## elemental silicon in Fd-3m, No. 227, La interstitial at the 90° Shockley partial dislocation, Burgers vector 1/6⟨112⟩, line along ⟨110⟩, glide plane (111), core structure: glide set, with the double-period reconstruction, one defect per 15.4 Å of line
dielectric-dependent r²SCAN hybrid on r²SCAN geometries results
remark: the same calculation in r2SCAN missed its lab check
segregation energy to the dislocation for charge state +1, sign chosen so that positive means attraction: 2.94 eV

## carborundum in P6₃mc, No. 186, copper replacing silicon at the carbon-core 30° Shockley partial basal dislocation, 4H polytype, Burgers vector 1/3⟨1-100⟩, line along ⟨11-20⟩, glide plane (0001), core structure: glide set, with its core atoms paired along the line, one defect per 12.3 Å of line
dielectric-dependent r²SCAN hybrid on r²SCAN geometries results
remark: the same calculation in r2SCAN missed its lab check in Si
segregation energy to the dislocation for charge state -1, sign chosen so that positive means attraction: 1.78 eV

## gallium monoarsenide in F-43m, No. 216, Cu interstitial at the As-core 90° Shockley partial dislocation, Burgers vector 1/6⟨112⟩, line along ⟨110⟩, glide plane (111), core structure: glide set, with the double-period reconstruction, one defect per 16.0 Å of line
dielectric-dependent r²SCAN hybrid on r²SCAN geometries results
remark: the same calculation in r2SCAN missed its lab check in Si; includes the potential of a charged line, which depends on the cell
defect–dislocation binding energy at midgap E_F, q = -1 at the core and q = +1 in the bulk, positive for attraction: 1.12 eV

## molybdenum in Im-3m, No. 229, W substituting for Mo at a ⟨100⟩ edge dislocation, slip vector ⟨100⟩ on (011), line sense along ⟨011⟩, one defect per 8.9 Å of dislocation length
PBEsol results
remark: the same calculation in r2SCAN missed its lab check in other metals; only the best place tried, as it's hardly bound or is repelled
binding energy to the dislocation (positive = attractive): 0.00 eV

## W in Im-3m, Si on W's site at the 1/2⟨111⟩ 71° mixed dislocation, Burgers vector 1/2⟨111⟩, line along ⟨111⟩, glide plane (110), one defect per 8.2 Å of line
PBEsol results
remark: the same calculation in r2SCAN missed its lab check
binding energy to the dislocation (positive = attractive): 1.38 eV